Calculated properties

Crystal, Space group, System, Theory, Remark, Result
Ba4Bi3, "I-43d, No. 220", "+1.5% (111) biaxial strain, out-of-plane dimension fixed", PBEsol, -, energy relative to the unstrained structure 3.178 meV atom⁻¹; average of the two in-plane principal stresses (tension taken as positive) 0.868 GPa
cubic GaSb, -, "+2% (001) biaxial strain, out-of-plane dimension fixed", RPBE+D3, -, energy relative to the unstrained structure 7.419 meV atom⁻¹; average of the two in-plane principal stresses (tension taken as positive) 1.952 GPa
Ge7Si5, P3m1, -3% biaxial strain in the (10-10) plane, GFN1-xTB (tight binding), -, energy relative to the unstrained structure 19.24 meV atom⁻¹; average of the two in-plane principal stresses (tension taken as positive) -4.302 GPa
Co3Au, "Pm-3m, No. 221", uniaxially strained by +3% along [111], PET-OMat-S (machine-learned potential), -, energy relative to the unstrained structure 9.601 meV atom⁻¹; axial stress under uniaxial loading (tensile positive) 7.949 GPa
InAlSb2, "I-42d, No. 122", "biaxial ε∥ = +3%, (001) plane", PET-MAD-S 1.6+D3(BJ) (machine-learned potential), -, energy relative to the unstrained structure 10.52 meV atom⁻¹; average of the two in-plane principal stresses (tension taken as positive) 1.748 GPa
Ga3PAsSb, P3m1, -0.75% biaxial strain in the (0001) plane, PET-OMat-S (machine-learned potential), -, energy relative to the unstrained structure 1.108 meV atom⁻¹; average of the two in-plane principal stresses (tension taken as positive) -0.981 GPa
Zn2Hg2S3Se, "Pmm2, No. 25", uniaxially strained by +1.6% along [100], PBE, -, energy relative to the unstrained structure 1.101 meV atom⁻¹; axial stress under uniaxial loading (tensile positive) 0.930 GPa
NiAs-type MoN, P63/mmc, +0.75% uniaxial strain along [0001], PBEsol, doubtful, energy relative to the unstrained structure 1.008 meV atom⁻¹
InGaO3, "R-3, No. 148", "uniaxial [1-100] strain of -2.4%, laterally clamped", PBEsol, -, energy relative to the unstrained structure 6.683 meV atom⁻¹; axial stress under uniaxial loading (tensile positive) -8.029 GPa
Cu3In2AlO6, "C2/m, No. 12", "uniaxial [100] strain of +2%, laterally clamped", CHGNet 0.3.0 (machine-learned potential), -, energy relative to the unstrained structure 4.830 meV atom⁻¹; axial stress under uniaxial loading (tensile positive) 5.835 GPa
WCr2B3, "Amm2, No. 38", "+2% (001) biaxial strain, out-of-plane dimension fixed", PET-OMat-S (machine-learned potential), -, energy relative to the unstrained structure 14.54 meV atom⁻¹; average of the two in-plane principal stresses (tension taken as positive) 12.18 GPa
GeSi4, "R3m, No. 160", uniaxially strained by -2% along [0001], GFN1-xTB (tight binding), -, energy relative to the unstrained structure 3.841 meV atom⁻¹; axial stress under uniaxial loading (tensile positive) -2.741 GPa
Ti2SiTe6, "C2/m, No. 12", "+2% (001) biaxial strain, out-of-plane dimension fixed", PBE+D3(BJ), doubtful, energy relative to the unstrained structure 7.078 meV atom⁻¹
wurtzite InN, -, "biaxial ε∥ = -2.25%, (11-20) plane", GFN1-xTB (tight binding), -, energy relative to the unstrained structure 7.154 meV atom⁻¹; average of the two in-plane principal stresses (tension taken as positive) -2.962 GPa
W2MoSi6, "C222, No. 21", "biaxial ε∥ = +0.8%, (001) plane", PBE, -, energy relative to the unstrained structure 2.074 meV atom⁻¹; average of the two in-plane principal stresses (tension taken as positive) 3.107 GPa
CuPt-ordered In2SbAs, -, "biaxial ε∥ = -2.4%, (0001) plane", PET-OMat-S (machine-learned potential), -, energy relative to the unstrained structure 10.45 meV atom⁻¹; average of the two in-plane principal stresses (tension taken as positive) -2.162 GPa
Co2AgCu2, "C2/m, No. 12", uniaxially strained by -2% along [001], EAM (force field), -, energy relative to the unstrained structure 0.691 meV atom⁻¹; axial stress under uniaxial loading (tensile positive) -0.836 GPa
Mn2AsPS6, -, "sheet, +6% biaxial strain in its plane", SevenNet-l3i5 (machine-learned potential), -, energy relative to the unstrained structure 19.80 meV atom⁻¹; average in-plane stress (tensile positive) 1.039 N/m
Ti2Ta2NbCo5, "P4/mmm, No. 123", "biaxial ε∥ = -1.5%, (110) plane", PBEsol, doubtful, energy relative to the unstrained structure 4.029 meV atom⁻¹
LaH2F, P6/mmm, +1.6% uniaxial strain along [11-20], WC, -, energy relative to the unstrained structure 1.186 meV atom⁻¹; axial stress under uniaxial loading (tensile positive) 1.557 GPa
Nb3MoS7Se, "P3m1, No. 156", "biaxial ε∥ = +0.5%, (0001) plane", LDA, -, energy relative to the unstrained structure 0.707 meV atom⁻¹; average of the two in-plane principal stresses (tension taken as positive) 1.229 GPa
cubic SrTiO3, "Pm-3m, No. 221", "uniaxial [111] strain of +3%, laterally clamped", rigid-ion Morse (force field), -, energy relative to the unstrained structure 10.84 meV atom⁻¹; axial stress under uniaxial loading (tensile positive) 9.354 GPa
tetragonal PbTiO3, "P4mm, No. 99", uniaxially strained by +1.6% along [001], PBE, -, energy relative to the unstrained structure 0.132 meV atom⁻¹; axial stress under uniaxial loading (tensile positive) 0.471 GPa
FePtPdNi, "Pmmm, No. 47", "biaxial ε∥ = -2.4%, (010) plane", PET-OMat-S (machine-learned potential), -, energy relative to the unstrained structure 7.405 meV atom⁻¹; average of the two in-plane principal stresses (tension taken as positive) -3.390 GPa